crystal & symmetry & method & net magnetic moment μ [μ_B/atom] \\
\hline
tetragonal Sr$_2$FeAlPO$_3$ & P4/nmm & r2SCAN & 0.0 \\
triclinic LiMgAlMo$_3$O$_{12}$ & P-1 & HSE06 & 0.0 \\